DFT results

molybdenite (molybdenum disulfide) in P63/mmc, complex of a Ti substitutional on Mo and a C substitutional on S, 2H, expt. lattice constants, q = -1, Cs defect symmetry
functional: hybrid DFT (HSE06)
mean distance from C to 2 Mo neighbours (for the defect's C): 2.005 Å